Computed values

MACE-MPA-0 (machine-learned potential) gives ordered In1.5Ga0.5Ge2O7 in R-3m (remark: without LO-TO splitting) a highest phonon wavenumber at q = 0 (without LO–TO splitting) of 759 cm⁻¹.
SevenNet-0 (machine-learned potential) gives LaGeTaO6 in P42nm (remark: without LO-TO splitting) a highest phonon wavenumber at q = 0 (without LO–TO splitting) of 760 cm⁻¹.
MACE-MPA-0 (machine-learned potential) predicts that Pd4Si (palladium silicide) in P4/nmm (remark: without LO-TO splitting) has a highest phonon wavenumber at q = 0 (without LO–TO splitting) of 357 cm⁻¹.
HSE06 gives intermetallic Sc3Ir2Cd3 in P-62m (remark: without LO-TO splitting) a highest phonon wavenumber at q = 0 (without LO–TO splitting) of 275 cm⁻¹.
MACE-MPA-0 (machine-learned potential) predicts that In4BiAs2Sb in P-4m2 (remark: without LO-TO splitting) has a highest phonon wavenumber at q = 0 (without LO–TO splitting) of 189 cm⁻¹.
WC gives intermetallic BaSr3Pd in I4mm (remark: without LO-TO splitting) a highest phonon wavenumber at q = 0 (without LO–TO splitting) of 145 cm⁻¹.
PBEsol gives Cs2TiBr4I2 in Immm (remark: without LO-TO splitting) a highest phonon wavenumber at q = 0 (without LO–TO splitting) of 254 cm⁻¹.
MACE-MPA-0 (machine-learned potential) predicts that intermetallic MoRuAl in P-6m2 (remark: without LO-TO splitting) has a highest phonon wavenumber at q = 0 (without LO–TO splitting) of 303 cm⁻¹.
rVV10 predicts that CuSnBi in I4mm (remark: without LO-TO splitting) has a highest phonon wavenumber at q = 0 (without LO–TO splitting) of 111 cm⁻¹.
PBEsol predicts that Nb2TaSiGe5 in C2 (remark: without LO-TO splitting) has a highest phonon wavenumber at q = 0 (without LO–TO splitting) of 353 cm⁻¹.
SG4 gives Pt5CdSi (platinum cadmium silicide) in P4/mmm (remark: without LO-TO splitting) a highest phonon wavenumber at q = 0 (without LO–TO splitting) of 380 cm⁻¹.
HSE06 gives Pb3Sn2HgSe6 in C2/m (remark: without LO-TO splitting) a highest phonon wavenumber at q = 0 (without LO–TO splitting) of 166 cm⁻¹.